Calculated properties

Q: What does r2SCAN+rVV10 give for perovskite SrTiO3 with 1 Sr replaced by Ba in a supercell of 4 formula units ((001) film at +3% biaxial strain, space group Pmm2) (remark: not checked against measurements; for one orientation of the dopants; its symmetry isn't settled)?
A: The mean bond length of Ba is 2.830 Å, the shortest bond of Ba is 2.753 Å, the effective coordination number of Ba is 11.8, the largest displacement of Ba from its ideal site is 0.13 Å, the mean bond length of Sr is 2.779 Å and the shortest bond of Sr is 2.619 Å.

Q: What does r2SCAN+rVV10 give for BaTiO3 (perovskite) (R3m, cell relaxed at zero pressure) (remark: not checked against measurements)?
A: The mean bond length of Ba is 2.829 Å, the shortest bond of Ba is 2.772 Å, the effective coordination number of Ba is 11.9, the largest displacement of Ba from its ideal site is 0.10 Å, the mean bond length of Ti is 1.952 Å and the shortest bond of Ti is 1.878 Å.